[r2SCAN ΔSCF on r2SCAN+rVV10 geometries] bare β-Ga2O3 (010) surface, C atom (in C6H16NSi; bonded to 3 H and C; one of 4 alike) of reacted SiH3(NiPr2) (split into C6H16NSi (on Ga and O) and H (on Ga)), adsorbed at a surface density of 0.73 × 10¹⁴ per cm² (remark: not checked against measurements; the surface is metastable, as it has a lower form; other products may be lower): chemical shift ΔE_b of the carbon 1s binding energy relative to carbon bonded to 3 hydrogen atoms and to carbon in SiH3(NiPr2) vapour = 0.48 eV, initial-state contribution to the C 1s core-level shift relative to C bonded to 3 H and C in gas-phase SiH3(NiPr2) = 1.38 eV, core-hole screening contribution to the C 1s binding energy shift with respect to C bound to 3 H and another C in gaseous SiH3(NiPr2) = -0.90 eV